DFT results

Gd22 O35 Pb2 [P2/m, monoclinic] was studied in r2SCAN (remark: the magnetic order is undecided), where its highest magnetic moment on any atom equals 6.85 μ_B, its saturation magnetization equals 0.19 T and its min(E<sub>non</sub>-FM) − E<sub>FM</sub> equals -4 meV per magnetic atom.
HfTiO4 [P21212] was studied in r2SCAN, where its self-trapped hole level depth equals 1.75 eV and its STH binding energy equals 0.58 eV.